With LDA, we obtain for La2GeBr2 (space group P-3m1) (remark: doubtful: the gap is so narrow that the bands may be inverted) a m_h* (harmonic average over directions) of 0.864 m₀.

With WC, we obtain for Si2CN4 (space group No. 41) (+0.5% uniaxial deformation along [010]) (remark: doubtful) a m_h* (harmonic average over directions) of 2.232 m₀.